C16H10N4O4 (space group P-1, no. 2) was studied in r²SCAN+rVV10, where its electron density-of-states effective mass equals 9.2 m_0, its CB effective density of states at 300 K equals 7e+20 cm⁻³, its splitting between the lowest and second-lowest conduction bands equals 0.14 eV, its effective mass of holes equals 11 m_0, its effective hole mass for density of states calculations equals 6.4 m_0 and its valence band effective density of states Nv at 300 K equals 4.1e+20 cm⁻³.